Crystal, Symmetry, Functional, Result
monoclinic NpSb2O6, "C2/m, no. 12", r²SCAN+rVV10, electron density of states mass 29 m_e; effective density of conduction states at 300 K 3.8e+21 per cm³; distance to the next conduction band of its spin 0.26 eV; hole mass 1.2 m_e; hole mass within layers 1.2 m_e; hole density of states mass 1.3 m_e
monoclinic Na2Cu2PaSe4, "C2/m, no. 12", r²SCAN, electron density of states mass 3.7 m_e; effective density of conduction states at 300 K 1.8e+20 per cm³; distance to the next conduction band of its spin 0.18 eV; hole mass 50 m_e; hole density of states mass 18 m_e; effective density of valence states at 300 K 1.9e+21 per cm³